DFT results

GGA-PBEsol gives InAlAsBi in Pmmn, No. 59 (constrained to the InAlAsSb lattice) a DOS within ~0.2 eV of E_F of 0.367 states/eV per atom.